Calculated properties

Task: estimate the mBEEF result for the (110) MnFe3Co surface (space group Imm2) (6.0 Å film).
Answer: total magnetic moment per atom 2.69 μB/atom

Task: estimate the HISS result for the (110) surface of Ir5CoAl4 (space group P4/mmm) (8.4 Å film).
Answer: total magnetic moment per atom 0.34 μB/atom